Cr₃N₂ (space group C2/m) was studied in r2SCAN meta-GGA, where its mean Bader charge (Cr) equals 1.06 e and its mean Bader charge (N) equals -1.59 e.

Within r²SCAN+rVV10, K₂NaInAs₂ (space group Ibam) is found to have an electron effective mass of 0.16 m_e.

Within r2SCAN meta-GGA, Nb₂V₃Si (space group R3̄m) is found to have an absorption of a small sphere in water (400 to 700 nm) of 12 μm²/μm³ and an absorption of a small sphere in water (700 to 1350 nm) of 4.1 μm²/μm³.

Within r²SCAN+U, CsNaWF₆ (space group P3̄1c) is found to have a calculated band gap of 2.31 eV.